Computed values

Compound  Space group  Case  Functional  Remark  Result
monoclinic HfO2  P21/c  Sn-N pair (Sn_Hf–N_i), q = +1  DFT (r2SCAN)  -  atoms-in-molecules (AIM) charge of one oxygen atom 2.9 Å from the defect's center -0.95 e; ⟨q_Bader⟩ over 2 O atoms at 3.0 Å from the defect centre -1.34 e; atoms-in-molecules (AIM) charge of one oxygen atom 3.1 Å from the defect's center -1.34 e; atoms-in-molecules (AIM) charge of one oxygen atom 3.2 Å from the defect's center -1.34 e; atoms-in-molecules (AIM) charge of one oxygen atom 3.4 Å from the defect's center -1.28 e; atoms-in-molecules (AIM) charge of one oxygen atom 3.5 Å from the defect's center -1.33 e
Ru(0001), with a quarter layer of O in hcp hollows (2×2)  -  surface O atom (bonded to 2 Ru, and to Mo of the adsorbate; 0.5 Å above the adsorbate-free surface's top heavy atom) beside intact adsorbed Mo(C6H6)2, coverage 0.99 per nm²  r²SCAN on r²SCAN+rVV10 geometries  partly dissociated, with a bond stretched by over 18%; at best metastable, as a reacted form is lower; a bond of the surface opens  Q_Bader of O (ground state) -0.97 e; Bader atomic charge q(O) in the core-hole final state, hole charge counted -0.71 e
hydroxyl-covered hexagonal La2O3(0001) bearing 10.0 OH groups per square nanometer  -  surface O atom (bonded to 2 La, and to Ta of the adsorbate; 0.2 Å below the adsorbate-free surface's top heavy atom) beside the adsorbed product of the step O-Ta(NtBu)(NEt2)2* + H2O → O-Ta(NtBu)(NEt2)(OH)* + HNEt2 (earlier: Ta(NtBu)(NEt2)3 binds at O-H and loses NEt2 as HNEt2), adsorption density 0.83 nm⁻²  r²SCAN on r²SCAN+rVV10 geometries  one of several forms of this termination; the surface is metastable, as it has a lower form; the product may have lower forms; a little less sure, as it converged slowly  Bader atomic charge q(O) in the core-hole final state, hole charge counted -0.78 e
clean monoclinic ZrO2(-111) surface  -  surface O atom (bonded to 2 Zr, and to W of the adsorbate; 0.1 Å below the adsorbate-free surface's top heavy atom) beside the adsorbed product of the step WF5* → WF4* + F* (earlier: WF6 dissociates at its bond to F), adsorption density 0.75 nm⁻²  r²SCAN on r²SCAN+rVV10 geometries  the product may have lower forms  Q_Bader of O (ground state) -1.25 e; Bader atomic charge q(O) in the core-hole final state, hole charge counted -0.78 e
alpha-Al2O3  R-3c  Hf-O pair (Hf_Al–O_i), charge +1, atom: O with 1 O at 1.43 Å, 1 Al at 1.73 Å and 1 Hf at 2.25 Å, part of the defect  DFT (r2SCAN)  -  QTAIM atomic charge of O in the ground state -0.76 e; Bader charge difference Δq of O (defective minus pristine crystal) 0.91 e
alpha-SnO  P4/nmm  Y dopant on a Sn site (Y_Sn), charge +1, atom: O with 1 Y at 2.21 Å and 3 Sn at 2.21 to 2.26 Å, 2.2 Å from the defect  DFT (r2SCAN)  -  QTAIM atomic charge of O in the ground state -1.35 e; Bader charge difference Δq of O (defective minus pristine crystal) -0.03 e
clean InP(110) slab  -  O atom (bonded to Ru, and to In of the surface; one of 2 alike) of intact adsorbed RuO4, adsorption density 0.68 nm⁻²  r²SCAN on r²SCAN+rVV10 geometries  partly dissociated, with a bond stretched by over 18%; at best metastable, as a reacted form is lower; less sure, as electrons probably drifted into a level that the hole pulls down  Bader atomic charge q(O) in the core-hole final state, hole charge counted -0.60 e; extra electrons in the adsorbate's Bader volumes with the core hole relative to the ground state (overestimate of charge transfer) 0.56
alpha-quartz SiO2  P3221  C-K pair (C_O–K_i), q = -1  DFT (r2SCAN)  -  atoms-in-molecules (AIM) charge of one oxygen atom 1.5 Å from the defect's center -1.63 e; atoms-in-molecules (AIM) charge of one silicon atom 1.6 Å from the defect's center 3.08 e; ⟨q_Bader⟩ over 2 O atoms at 1.9 Å from the defect centre -1.62 e; atoms-in-molecules (AIM) charge of one oxygen atom 2.5 Å from the defect's center -1.59 e; atoms-in-molecules (AIM) charge of one silicon atom 3.5 Å from the defect's center 3.18 e; atoms-in-molecules (AIM) charge of one oxygen atom 3.6 Å from the defect's center -1.62 e
anatase TiO2(001) hydroxylated to 4.7 terminal OH groups/nm²  -  O atom (in C4H11O3Ti; bonded to C and Ti) of the adsorbed product of the step O-Ti(OEt)3* + H2O → O-Ti(OH)(OEt)2* + EtOH (earlier: Ti(OEt)4 monomer binds at O-H and loses OEt as EtOH), adsorption density 0.78 nm⁻²  r²SCAN on r²SCAN+rVV10 geometries  the real surface's full reconstruction is left out; the product may have lower forms  Q_Bader of O (ground state) -1.11 e; Bader atomic charge q(O) in the core-hole final state, hole charge counted -0.68 e; extra electrons in the adsorbate's Bader volumes with the core hole relative to the ground state (overestimate of charge transfer) 0.27
hydroxylated (111) surface of MgO with a bridging OH coverage of 13.1 nm⁻²  -  surface O atom (bonded to H and 3 Mg, and to Zr of the adsorbate; donating an H bond to Cl; 0.2 Å above the adsorbate-free surface's top heavy atom; one of 3 alike) beside intact adsorbed ZrCl4, adsorption density 1.09 nm⁻²  r²SCAN on r²SCAN+rVV10 geometries  -  Q_Bader of O (ground state) -1.44 e; Bader atomic charge q(O) in the core-hole final state, hole charge counted -1.11 e; initial-state O 1s CLS range over like atoms (max − min) 0.06 eV
clean Si0.5Ge0.5(100)-p(2×2) with buckled dimers  -  O atom (bonded to C) of intact adsorbed CO2, adsorption density 0.82 nm⁻²  r²SCAN on r²SCAN+rVV10 geometries  one random arrangement of the alloy  Q_Bader of O (ground state) -1.15 e
AlN(0001), with OH on three in four of the top Al atoms and H2O on the rest  -  surface O atom (bonded to 2 H and Al; donating an H bond to Cl, donating an H bond to O; level with the adsorbate-free surface's top heavy atom) beside reacted HCl (split into Cl (with no bond to the surface) and H (on O)), coverage 1.00 per nm²  r²SCAN on r²SCAN+rVV10 geometries  the slab has an unscreened polarization field; the surface is metastable, as it has a lower form; other products may be lower  Q_Bader of O (ground state) -1.46 e; Bader atomic charge q(O) in the core-hole final state, hole charge counted -0.88 e
ordered Hf0.5Zr0.5O2  Pc  La-Mg pair (La_Hf–Mg_Hf), defect with net charge -1 in the polar orthorhombic polymorph, (001) planes occupied alternately by hafnium and zirconium  DFT (r2SCAN)  -  atoms-in-molecules (AIM) charge of one oxygen atom 2.9 Å from the defect's center -0.78 e; atoms-in-molecules (AIM) charge of one zirconium atom 3.1 Å from the defect's center 2.64 e; atoms-in-molecules (AIM) charge of one oxygen atom 3.2 Å from the defect's center -1.34 e; atoms-in-molecules (AIM) charge of one oxygen atom 3.3 Å from the defect's center -1.36 e; atoms-in-molecules (AIM) charge of one zirconium atom 3.4 Å from the defect's center 2.64 e; atoms-in-molecules (AIM) charge of one oxygen atom 3.7 Å from the defect's center -1.34 e
m-HfO2(010) between two W(110) contacts (5.6 extra O/nm²)  -  O atom (bonded to 3 Hf at 2.04 to 2.09 Å; 3.0 Å from the defect's centre; 4.4 Å into the monoclinic HfO2(010) from the electrode's outer plane) at Si on Hf's site (2.0 Å into the monoclinic HfO2(010) from the electrode's outer plane) in a stack  DFT (r2SCAN)  one small model of the interface; includes a wider rearrangement of the stack  topological (Bader) charge of O in the ground state -1.31 e; screening charge (electrons gained) on the core-hole atom in bands within roughly 1 eV of EF 0.00
bromellite (BeO)  -  F-F pair (F_O–F_O), q = -2  DFT (r2SCAN)  leaves out electrons in basins with no nucleus  ⟨q_Bader⟩ over 2 O atoms at 2.5 Å from the defect centre -1.75 e; atoms-in-molecules (AIM) charge of one oxygen atom 2.7 Å from the defect's center -1.72 e; atoms-in-molecules (AIM) charge of one beryllium atom 2.9 Å from the defect's center 1.73 e; atoms-in-molecules (AIM) charge of one oxygen atom 3.2 Å from the defect's center -1.71 e; atoms-in-molecules (AIM) charge of one beryllium atom 3.3 Å from the defect's center 1.73 e; atoms-in-molecules (AIM) charge of one oxygen atom 3.3 Å from the defect's center -1.71 e
TiN(001)–amorphous SiO2–TiN(001) junction with O added at an areal density of 1.7 nm⁻²  -  O atom (bonded to 2 Si at 1.62 to 1.65 Å with an angle of 127°; 2.8 Å from the defect's centre; 4.3 Å into the amorphous SiO2 from the electrode's outer plane) at N on O's site (1.9 Å into the amorphous SiO2 from the electrode's outer plane) in a stack  DFT (r2SCAN)  one small model of the interface  topological (Bader) charge of O in the ground state -1.67 e; screening charge (electrons gained) on the core-hole atom in bands within roughly 1 eV of EF 0.00
alpha-quartz GeO2  P3121  Y on Ge's site next to Y on Ge's site, charge 0, atom: O with 1 O at 1.47 Å, 1 Ge at 1.81 Å and 1 Y at 2.52 Å, part of the defect  DFT (r2SCAN)  -  QTAIM atomic charge of O in the ground state -0.74 e; Bader charge difference Δq of O (defective minus pristine crystal) 0.52 e
bare Cu(111) surface  -  O atom (in C4CoO4; bonded to C; O-C 1.14 Å; one of 2 alike) of reacted Co2(CO)8 (split into 2 × C4CoO4 (on Cu)), adsorption density 1.14 nm⁻²  r²SCAN on r²SCAN+rVV10 geometries  other products may be lower; a charge-transfer final state, so the main line may lie higher  Bader atomic charge q(O) in the core-hole final state, hole charge counted -0.70 e; extra electrons in the adsorbate's Bader volumes with the core hole relative to the ground state (overestimate of charge transfer) 0.89
hydroxylated w-ZnO(10-10), 3.0 OH_t + 3.0 OH_b + 3.0 H2O per nm²  -  surface O atom (bonded to H and Zn, and to Hf of the adsorbate; donating an H bond to O; 0.1 Å below the adsorbate-free surface's top heavy atom) beside the adsorbed product of the step O-H* + Hf(NEtMe)4 → O-Hf(NEtMe)3* + HNEtMe, adsorption density 0.75 nm⁻²  r²SCAN on r²SCAN+rVV10 geometries  the product may have lower forms  Q_Bader of O (ground state) -1.34 e; Bader atomic charge q(O) in the core-hole final state, hole charge counted -1.05 e
bare Pd(111) surface  -  O atom (in O2; bonded to O, and to 2 Pd of the surface) of reacted O3 (split into O2 (on Pd) and O (on Pd)), adsorption density 0.95 nm⁻²  r²SCAN on r²SCAN+rVV10 geometries  other products may be lower  Q_Bader of O (ground state) -0.33 e; Bader atomic charge q(O) in the core-hole final state, hole charge counted -0.31 e; extra electrons in the adsorbate's Bader volumes with the core hole relative to the ground state (overestimate of charge transfer) 0.93
Si(111)–CH3 (one Si–CH3 bond on each surface Si)  -  O atom (in N2O; bonded to N, and to Si of the surface) of reacted N2O (turned into CH3N2O (with CH3 from the slab, on Si)), adsorption density 0.87 nm⁻²  r²SCAN on r²SCAN+rVV10 geometries  other products may be lower  Q_Bader of O (ground state) -1.00 e; Bader atomic charge q(O) in the core-hole final state, hole charge counted -0.62 e; extra electrons in the adsorbate's Bader volumes with the core hole relative to the ground state (overestimate of charge transfer) 0.38
single O atom inserted into amorphous Ta39Al14N47  -  in one cell, at the highest saddle of the easiest endless path, with nearby atoms Ta 2.01, Ta 2.04, Al 2.19 Å away  DFT (r2SCAN)  a learned potential made the glass  Bader effective charge of O -1.33 e; approximate V̄_O per atom 2.1 Å³; maximum host-atom displacement (N atom) 1.09 Å